## monoclinic NbBi2RbSe6 (C2/m)
PBEsol results
mean distance d_avg of the 7 nearest atoms from the Rb site: 3.517 Å